Se_Zn in zinc-blende ZnSe (total magnetization (μB): 1 for q = +1, 0 for q = 0) was studied in HSE06 hybrid DFT (remark: such values missed their lab check), where its spectral width of the emission at T = 0 K (e⁻ capture, initial q = +1) equals 0.24 eV and its free-to-bound emission linewidth at 0 K (hole capture in charge state 0) equals 0.14 eV.

Within HSE06 hybrid DFT, Cr_Si in sinoite (disilicon dinitride oxide) (total magnetization (μB): 3 for q = -3, 4 for q = -4) (remark: one charge is never the lowest (negative U); the same atoms are lower as another defect; the spin is unsure; an unsure charge correction; such values missed their lab check) is found to have a free-to-bound emission linewidth at 0 K (hole capture in charge state -4) of 0.56 eV.

Within DD-r²SCAN, Au on Ga's site in zinc-blende GaAs (space group F-43m) (net spin 3 μB at charge +1 and 2 μB at charge 0) (remark: the spin is unsure; such values missed their lab check) is found to have a spectral width of the emission at T = 0 K (e⁻ capture, initial q = +1) of 0.10 eV.

Within DD-r²SCAN, B_i in alpha-quartz silica (N↑ − N↓ equivalent to 1 μB at q = +2 and 0 μB at q = +1, higher-lying local minimum at q = +2) (remark: one charge is never the lowest (negative U); such values missed their lab check) is found to have a spectral width of the emission at T = 0 K (e⁻ capture, initial q = +2) of 0.79 eV.

Nb on Ga's site in zinc-blende GaP (space group F-43m) (net spin 2 μB at charge 0 and 1 μB at charge -1) was studied in DD-r²SCAN (remark: the spin is unsure; such values missed their lab check), where its free-to-bound emission linewidth at 0 K (hole capture in charge state -1) equals 0.12 eV.

The (C_O + Sn_Hf) complex in monoclinic hafnium oxide (space group P2_1/c) (O site type: 3 × Hf at mean 2.08 Å, spin polarization 2 μB at q = 0 and 1 μB at q = -1, metastable minimum used for q = -1) was studied in HSE06 hybrid DFT (remark: one charge is never the lowest (negative U); the spin is unsure; such values missed their lab check), where its spectral width of the emission at T = 0 K (e⁻ capture, initial q = 0) equals 0.52 eV.

Within DD-r²SCAN, La on Ca's site in CaF2 (space group Fm-3m) (net spin 1 μB at charge 0 and 0 μB at charge -1, in a metastable form at charge 0) (remark: such values missed their lab check) is found to have a free-to-bound emission linewidth at 0 K (hole capture in charge state -1) of 0.58 eV.

Within r2SCAN meta-GGA, the (F_C + V_C) complex in 4H-silicon carbide (hexagonal and quasi-cubic C sites, net spin 1 μB at charge +2 and 0 μB at charge +1, metastable configuration at charge +2) (remark: it has rearranged away from the named sites; such values missed their lab check) is found to have a spectral width of the emission at T = 0 K (e⁻ capture, initial q = +2) of 0.35 eV.

The (Be_Ga + V_N) complex in α-gallium nitride (total magnetization (μB): 0 for q = +2, 1 for q = +1) was studied in r2SCAN meta-GGA (remark: one charge is never the lowest (negative U); such values missed their lab check), where its spectral width of the emission at T = 0 K (e⁻ capture, initial q = +2) equals 0.40 eV.

Na_C in diamond (carbon) (total magnetization (μB): 2 for q = -1, 1 for q = -2) was studied in HSE06 hybrid DFT (remark: the spin is unsure; such values missed their lab check), where its spectral width of the emission at T = 0 K (e⁻ capture, initial q = -1) equals 0.11 eV and its free-to-bound emission linewidth at 0 K (hole capture in charge state -2) equals 0.13 eV.

Within r2SCAN meta-GGA, P on Al's site in wurtzite AlN (space group P63mc) (net spin 1 μB at charge -3 and 0 μB at charge -4) (remark: one charge is never the lowest (negative U); an unsure charge correction; one charge would lose its carrier to a band; such values missed their lab check) is found to have a free-to-bound emission linewidth at 0 K (hole capture in charge state -4) of 0.52 eV.

Within r2SCAN meta-GGA, Ru_Ge in rutile germanium dioxide (total magnetization (μB): 2 for q = 0, 1 for q = -1) (remark: such values missed their lab check) is found to have a free-to-bound emission linewidth at 0 K (hole capture in charge state -1) of 0.55 eV.

The (C_O + H_i) complex in ordered Hf0.5Zr0.5O2 (space group Pc) (at an O site coordinated by 2 Hf and 1 Zr (mean distance 2.11 Å), magnetic moment 1 μB in charge state 0 and 0 μB in charge state -1, metastable configuration in charge state -1) was studied in DD-r²SCAN (remark: one charge is never the lowest (negative U); the host also self-traps holes; such values missed their lab check), where its free-to-bound emission linewidth at 0 K (hole capture in charge state -1) equals 0.50 eV.

Within DD-r²SCAN, Be_B in h-boron nitride (space group P6_3/mmc) (total magnetization (μB): 1 for q = 0, 0 for q = -1) (remark: such values missed their lab check) is found to have a spectral width of the emission at T = 0 K (e⁻ capture, initial q = 0) of 0.66 eV and a free-to-bound emission linewidth at 0 K (hole capture in charge state -1) of 0.52 eV.

Within HSE06 hybrid DFT, Rh on Ti's site in rutile TiO2 (space group P42/mnm) (net spin 1 μB at charge 0 and 0 μB at charge -1) (remark: depends on the cell's size; such values missed their lab check) is found to have a spectral width of the emission at T = 0 K (e⁻ capture, initial q = 0) of 0.47 eV.

Within HISS, Cu on Zr's site in monoclinic ZrO2 (space group P21/c) (net spin 0 μB at charge -1 and 1 μB at charge -2) (remark: the spin is unsure; such values missed their lab check) is found to have a spectral width of the emission at T = 0 K (e⁻ capture, initial q = -1) of 0.63 eV.

K_Ga in monoclinic gallium oxide (Ga site with 6 O ligands, mean bond length 2.00 Å, net spin moment 1 μB when the charge is -1 and 0 μB when it is -2) was studied in HISS (remark: one charge is never the lowest (negative U); the host also self-traps holes; such values missed their lab check), where its free-to-bound emission linewidth at 0 K (hole capture in charge state -2) equals 0.56 eV.

Within HISS, Re_Zn in B4 zinc oxide (total magnetization (μB): 1 for q = +4, 2 for q = +3) (remark: an unsure charge correction; such values missed their lab check) is found to have a spectral width of the emission at T = 0 K (e⁻ capture, initial q = +4) of 0.48 eV.

Within HSE06 hybrid DFT, C_S in molybdenite (molybdenum disulfide) (space group P6_3/mmc) (total magnetization (μB): 0 for q = 0, 1 for q = -1) (remark: such values missed their lab check) is found to have a spectral width of the emission at T = 0 K (e⁻ capture, initial q = 0) of 0.24 eV and a free-to-bound emission linewidth at 0 K (hole capture in charge state -1) of 0.13 eV.

The (In_Si + O_i) complex in diamond cubic silicon (total magnetization (μB): 0 for q = +1, 1 for q = 0) was studied in HSE06 hybrid DFT (remark: such values missed their lab check), where its spectral width of the emission at T = 0 K (e⁻ capture, initial q = +1) equals 0.15 eV.

Within r2SCAN meta-GGA, Ta_Cd in sphalerite-type cadmium telluride (total magnetization (μB): 0 for q = +3, 1 for q = +2) (remark: such values missed their lab check) is found to have a spectral width of the emission at T = 0 K (e⁻ capture, initial q = +3) of 0.14 eV.

Within r2SCAN meta-GGA, interstitial O next to interstitial O in InGaZnO4 (space group P2/m) (with its cations ordered, net spin 1 μB at charge -1 and 0 μB at charge -2) (remark: one charge is never the lowest (negative U); the pair isn't bound at some charges; such values missed their lab check) is found to have a free-to-bound emission linewidth at 0 K (hole capture in charge state -2) of 0.34 eV.

Within DD-r²SCAN, Co_Mg in magnesium oxide (space group Fm-3m) (N↑ − N↓ equivalent to 0 μB at q = +1 and 1 μB at q = 0, higher-lying local minimum at q = 0) (remark: the spin is unsure; a lower electronic state was found; such values missed their lab check) is found to have a spectral width of the emission at T = 0 K (e⁻ capture, initial q = +1) of 0.91 eV and a free-to-bound emission linewidth at 0 K (hole capture in charge state 0) of 0.80 eV.

Within r2SCAN meta-GGA, the (C_Si + Hf_Si) complex in beta-silicon nitride (space group P6_3/m) (total magnetization (μB): 0 for q = 0, 1 for q = -1) (remark: such values missed their lab check) is found to have a spectral width of the emission at T = 0 K (e⁻ capture, initial q = 0) of 0.49 eV and a free-to-bound emission linewidth at 0 K (hole capture in charge state -1) of 0.63 eV.